DFT results

Task: estimate the PBEsol result for Bi2S3 [R-3c, no. 167].
Answer: length of lattice vector a 7.122 Å, c-axis lattice parameter 18.56 Å, density ρ 6.283 g/cm^3 and mean NN distance 2.786 Å
When Bi2S3 (bismuthinite, Pnma) is measured, the density is 6.78 g/cm³ (natural mineral).

Task: estimate the PBEsol result for CoLaY [Immm, no. 71].
Answer: length of lattice vector a 3.605 Å, lattice parameter b 6.950 Å, c-axis lattice parameter 11.78 Å, density ρ 6.453 g/cm^3 and mean NN distance 2.656 Å